Within rev-vdW-DF2, the reaction Ir(cyclo[C(CHCH3)CHCHCHCH])(cod)* → Ir(cod)* + cyclo[C(CHCH3)CHCHCHCH]* on Ir(111) (cod: 1,5-cyclooctadiene) (remark: this method missed its lab check) is found to have a forward barrier E<sub>a</sub>,fwd, referenced to the adsorbed reactant of 0.37 eV. An ordered alloy with Si on 1 of 2 Ge sites in Ge (space group Fd-3m) (neutral GeSi cell of symmetry F-43m) was studied in DFT (r2SCAN), where its average lattice constant a (per host unit cell) equals 5.546 Å and its solute-induced change in volume ΔV per atom of silicon, referenced to the pure matrix equals -3.2 Å3. The reaction O-H* + Zr(NMe2)4 → O-Zr(NMe2)3* + HNMe2 (first ligand exchange) on amorphous Ta2O5 with 4.7 OH per nm² (1.27 nm² cell) was studied in HSE06-D3(BJ)//r2SCAN+rVV10 (remark: not checked against measurements; one patch of a glass that a learned potential made), where its energy of adsorption before reaction, with negative values for bound states equals -1.71 eV and its ΔE<sub>rxn</sub> from the separated reactants to the adsorbed products, prior to desorption equals -2.19 eV. Within HSE06-D3//r2SCAN+rVV10, W(NtBu)2(NMe2)2 adsorbed on bare monoclinic HfO2(-111) (coverage 0.57 per nm², intact) (remark: not checked against measurements) is found to have an adsorption energy, defined as E(adsorbate/surface) − E(surface) − E(free adsorbate) of -3.15 eV. Within ωB97M-V//ωB97X-D3(BJ), the gas-phase dissociation AlMe3(NH3) → AlMe2(NH3) + CH3 (remark: not checked against measurements) is found to have a bond dissociation energy at 0 K of 3.80 eV. Within hybrid DFT (HSE06), the F<sub>O</sub>-V<sub>Al</sub> associate in sapphire (Al<sub>2</sub>O<sub>3</sub>) (charge -1, spin 1/2, about C1 symmetry, nucleus: Al with 6 O at 1.82 to 2.01 Å, 1.87 Å from the atom with the most spin) is found to have a quadrupole coupling constant C<sub>Q</sub>(²⁷Al) of -2.23 MHz, a η of 0.44, a ∫(ρ↑ − ρ↓) dV over the atom's Voronoi cell of -0.004 electrons, a site-projected net spin of s character (PAW sphere) of -0.002 electrons and an atomic p spin population ρ<sub>p</sub> (PAW sphere) of -0.004 electrons. an extra Ga atom in organosilicate glass (SiCOH) with one methyl group to three Si (charge +1, Fermi level at mid-gap, mean over cells' lowest sites) was studied in PBEsol on r2SCAN geometries (remark: not checked against measurements; the glass is a bond-switching model), where its E<sub>sol</sub> (ref. bulk Ga) equals 1.32 eV and its incorporation energy relative to an isolated Ga atom equals -1.75 eV. Within r2SCAN+rVV10, a Cl atom (bonded to Mo, and to 3 Mo of the surface) of intact adsorbed MoO2Cl2 on Mo(110) (clean surface) (coverage 0.89 per nm²) (remark: partly dissociated, with a bond stretched by over 18%; at best metastable, as a reacted form is lower) is found to have a d(Cl–Mo) of 2.85 Å, a min. Cl-Mo bond length (to surface) of 2.58 Å, a maximum Cl–Mo bond distance to the substrate of 2.61 Å and a height along the surface normal, measured from the adsorbate-free slab's topmost heavy atom of 2.0 Å. Within RPBE//rev-vdW-DF2, the dissociation step *CH<sub>3</sub>CH → *CH<sub>3</sub> + *CH on the (111) facet of Ni (remark: not checked against measurements) is found to have a reaction energy for separately adsorbed reactants and products of 0.15 eV. Within r2SCAN+rVV10, the reaction Si-F + NH3 → Si-NH2 + HF of one molecule with one Si-F bond in fluorosilicate glass (SiOF) with 7% F (modelled as Si36F8O68) (at one 1.58 Å bond picked for a low product, with the attacked Si bonded to 1 F and 3 O, and the leaving F to 1 Si, at the transition state) (remark: the glass is a bond-switching model) is found to have an imaginary-mode wavenumber with the rest of the host held rigid of 222 1/cm, a leaving-group distance d(Si–F_lg) at the attacked Si of 2.40 Å, a distance between the attacked Si and the N of the molecule of 1.80 Å, an internuclear distance r from the transferred H to the N of the attacking molecule of 1.09 Å and a r(leaving F···transferred H) of 1.45 Å. the gas-phase dissociative electron attachment e⁻ + YEtCl2 → YCl2⁻ + C2H5 was studied in B2GP-PLYP-D3(BJ)//ωB97X-D3(BJ) (remark: not checked against measurements), where its thermodynamic threshold (T = 0 K) equals 1.19 eV. Within r2SCAN-D4//PBE0-D3(BJ), the gas-phase reaction B(NEtMe)3 → B(NEtMe)2 + NEtMe (remark: not checked against measurements) is found to have a DH_298 (bond dissociation enthalpy) of 413.3 kJ/mol. Within rev-vdW-DF2, SiH<sub>3</sub>N(CH<sub>3</sub>)<sub>2</sub>(ads) on IrSi(011) (b < a < c setting) with outermost Si layer (remark: a pose with a barely broken bond is lower; some starts fell apart, so it may be short-lived) is found to have a ΔZPE of adsorption of 0.06 eV, a net adsorbate charge (Bader partitioning of the electron density) of -0.02 e, a change in work function due to adsorption of one adsorbate per 1.57 nm² of -0.88 eV and a highest-frequency harmonic mode of the adsorbate of 3026 1/cm. Within ωB97M-V//r2SCAN+rVV10, the reaction [C6H6N]* + Ru(tmm)(CO)3 → [C6H6N]Ru(tmm)(CO)2* + CO (Ru(tmm)(CO)3 = tricarbonyl(trimethylenemethane)ruthenium) at a full inhibitor layer of aniline (bound by aniline → C6H6N* + H*; 1.4 per nm²), less one molecule per cell, on dried a-SiO<sub>2</sub> with strained, exposed Si sites and 1.4 free OH/nm² (1.45 nm² cell) (remark: not checked against measurements; one patch of a glass that a learned potential made; the slab has a lower form) is found to have a reaction energy to the adsorbed products, relative to the separated reactants of 0.87 eV. the Cu-Al compound CuAl<sub>2</sub> (space group I4/mcm, no. 140) (0.2 at.% excess Al) was studied in r2SCAN + dilute-defect thermodynamics (remark: this method missed its lab check on diffusion in compounds; a lower path may exist), where its apparent basal-plane diffusion activation energy at 300 °C, Cu antisite–vacancy complex mechanism, formation plus migration equals 3.41 eV and its effective activation energy for divacancy-mediated diffusion in the basal plane at 300 °C (formation + migration) equals 2.55 eV. the elementary step SiH<sub>2</sub>CH<sub>3</sub>* + * → SiHCH<sub>3</sub>* + H* on tetragonal MoSi<sub>2</sub>(112) with Si termination was studied in harmonic transition-state theory on RPBE//rev-vdW-DF2 (remark: the saddle has no imaginary mode on a rigid slab), where its log10(k<sub>1</sub>/s⁻¹), forward step, T = 200 °C equals 6.6, its log10(k<sub>1</sub>/s⁻¹), forward step, T = 300 °C equals 7.4, its log10(k<sub>1</sub>/s⁻¹), forward step, T = 400 °C equals 8.0 and its log10 of the backward rate constant in site⁻¹ s⁻¹ at 300 °C and unit coverages equals 6.8. The etch reaction Rh(s) + 3 HCOOH(g) → Rh(HCOO)3(g) + 1.5 H2(g) of solid Rh (space group Fm-3m) was studied in RPBE//r2SCAN+rVV10 (remark: only r2SCAN+rVV10 has a lab check's verdict), where its energy of the overall reaction per atom removed equals 2.37 eV. Within ωB97M-V//ωB97X-D3(BJ), the gas-phase abstraction Al(CH3CH(CH3)O)(CH3)2 + OH → Al(CH3CH(CH2)O)(CH3)2 + H2O is found to have a reaction enthalpy ΔH<sub>r</sub> (298 K) of -60.9 kJ/mol, a reaction Gibbs energy Δ<sub>r</sub>G at 100 °C and 1 bar of -63.1 kJ/mol, a reaction Gibbs energy Δ<sub>r</sub>G at 200 °C and 1 bar of -64.0 kJ/mol, a reaction Gibbs energy Δ<sub>r</sub>G at 300 °C and 1 bar of -65.1 kJ/mol and a reaction Gibbs energy Δ<sub>r</sub>G at 400 °C and 1 bar of -66.3 kJ/mol. The Nb<sub>i</sub> defect in diamond cubic Si (space group Fd-3m, no. 227) (charge +2, spin 3/2, about Td symmetry, nucleus: Si with 4 Si at 2.35 to 2.36 Å, 4.54 Å from the atom with the most spin, mean of 12 alike) was studied in r2SCAN on HSE06 geometries (remark: sensitive to the k-mesh), where its ∫(ρ↑ − ρ↓) dV over the atom's Voronoi cell equals 0.006 electrons. Within LAK on r2SCAN geometries, an O atom (bonded to 2 In and 1 Ga; 2.09 Å from the defect) at interstitial H (charge -1; as a hydroxyl; nearest metals Zn at 2.7 Å, In at 2.7 Å, Ga at 3.0 Å, Ga at 3.1 Å and In at 3.2 Å) in low-density a-InGaZnO<sub>4</sub> (ρ = 5.24 g/cm³) (remark: such values missed their lab check; a learned potential made the glass; metals trap two of the electrons, and in HSE06 such forms are almost never as stable as charge +1; includes a lasting rearrangement of the glass) is found to have a C_Q (e²qQ/h) of ¹⁷O of 4.20 MHz. Within PBE0-D3(BJ)/SMD//B3LYP-D4 with 12 explicit outer waters, the aqueous half-reaction [MoF2(OH)3(H2O)]⁻ + H⁺ + e⁻ ⇌ [MoF2(OH)2(H2O)2]⁻ (remark: the method's mean absolute error on like measurements is 0.19 V) is found to have a standard reduction potential E° versus the standard hydrogen electrode of -0.05 V. Within DFT (r2SCAN), a Zn atom (bonded to 4 O; 2.59 Å from the defect) at interstitial H (charge -1; as H on metal; nearest metals Zn at 1.6 Å, Zn at 1.9 Å, Zn at 2.6 Å, Ga at 2.8 Å and Zn at 3.2 Å) in a-InGaZnO (In:Ga:Zn = 1:1:2) (remark: such values missed their lab check; a learned potential made the glass; usually not the lowest form at this charge) is found to have a ⁶⁷Zn quadrupolar coupling constant C_Q of -14.6 MHz and a quadrupole asymmetry parameter η of 0.56. the P + Tc system (two neutral atoms in free space) (lowest electronic state found, relative to the separate atoms) was studied in scalar-relativistic CCSD(T) (remark: not checked against measurements), where its V(r = 1.8 Å) equals -1.426 eV and its V(r = 2 Å) equals -2.575 eV. Within r2SCAN-D4//ωB97X-D3(BJ), the gas-phase reaction SiCl(CH3)3 + Si(CH3)(OSiH3)3 → Si(CH3)4 + SiCl(OSiH3)3 (second reactant: a molecular model of a methyl; surface modeled: a low-k organosilicate) (remark: not checked against measurements; another of the model's groups binds in the highest saddle, which may lie too low) is found to have an enthalpy of the singlet transition state for step 2 of 2 relative to the separated reactants at 298 K of 214.6 kJ/mol. A C atom (bonded to 3 H and C) of intact adsorbed acetic acid on bare TiN(100) (coverage 0.86 per nm²) was studied in PBEsol ΔSCF on r2SCAN+rVV10 geometries (remark: not checked against measurements; the hole is probably overscreened in this small cell; a charge-transfer final state, so the main line may lie higher), where its C 1s XPS chemical shift vs. C bonded to 3 H and C in AcOH vapor with the adsorbate-free substrate's work function added equals -1.89 eV. H trapped at a vacancy in Fe (space group Im-3m, no. 229) (ferromagnetic) was studied in PBEsol on rescaled RPBE geometries (remark: not checked against measurements), where its log₁₀ c<sub>v</sub> for 50% H trapping at 100 °C (c<sub>v</sub> in vacancies per host atom) equals -11.2, its log₁₀ c<sub>v</sub> for 50% H trapping at 400 °C (c<sub>v</sub> in vacancies per host atom) equals -6.4 and its log₁₀ c<sub>v</sub> for 50% H trapping at 800 °C (c<sub>v</sub> in vacancies per host atom) equals -4.3. an O vacancy near the interface of amorphous SiO2 on amorphous InGaZnO4 (model 2) (4.4 Å into the amorphous SiO2 from interface 1, at a site bonded to 2 Si) was studied in HISS (remark: one site in one model; shallow levels aren't counted; a nearby site is lower; a lower state of another sort isn't counted), where its stable charge state at the a-InGaZnO<sub>4</sub> VBM equals 2 e and its thermodynamically stable charge state for E<sub>F</sub> at the a-InGaZnO<sub>4</sub> CBM equals 0.00 e. Within RPBE on rescaled r2SCAN geometries, an excess oxygen atom in a-Ta<sub>4</sub>N (in one cell, at the highest saddle of the easiest endless path, with nearby atoms Ta 2.02, Ta 2.06, Ta 2.17, N 2.32, Ta 2.40 Å away, without zero-point energy) (remark: not checked against measurements; for H in metallic glasses such barriers are mostly above the measured ones; a learned potential made the glass) is found to have an activation energy Q<sub>p</sub> for permeation from gaseous triplet O<sub>2</sub> on a per-atom basis of -1.81 eV and an E<sub>a</sub>,diff of 1.76 eV. Within r2SCAN+rVV10, thiophene adsorbed on a free monolayer of MoS2 (coverage 0.72 per nm², intact) is found to have a shortest nonbonded S···S distance between adsorbate and surface of 3.50 Å. the gas-phase ligand exchange Cu(Me-amd) + Al(CH3)3 → Cu(CH3) + Al(Me-amd)(CH3)2 (Me-amd: N,N'-dimethylacetamidinate) was studied in r2SCAN-D4//ωB97X-D3(BJ) (remark: not checked against measurements), where its reaction enthalpy ΔH<sub>r</sub> (298 K) equals -134.7 kJ/mol. A Zn atom (neighbours O at 1.93, 2.02, 2.04, 2.05 and 2.28 Å; nearest metal Ga at 2.67 Å; 5.21 Å from the defect) at an O vacancy holding one H (charge 0; as H on metal; the missing O was bonded to 1 In, 1 Ga and 1 Zn; nearest metals In at 1.9 Å, Zn at 2.1 Å, Ga at 2.3 Å, In at 3.3 Å and In at 3.4 Å) in amorphous In-Ga-Zn oxide (In:Ga:Zn = 2:3:1) was studied in LAK on r2SCAN geometries (remark: not checked against measurements; a learned potential made the glass; it may ionize in a larger cell; the isotropic part lacks core polarization; this form is never the stable one in HSE06), where its isotropic HFCC of ⁶⁷Zn equals 13.8 MHz, its smallest-magnitude ⁶⁷Zn A-tensor principal component equals 13.0 MHz, its intermediate-magnitude principal value of the ⁶⁷Zn hyperfine tensor equals 13.2 MHz and its principal ⁶⁷Zn HFCC (largest in magnitude) equals 15.1 MHz. Within r2SCAN-D4//ωB97X-D3(BJ), the gas-phase dissociation ZnMeF → ZnF + CH3 (remark: not checked against measurements) is found to have a bond dissociation energy at 0 K of 3.07 eV.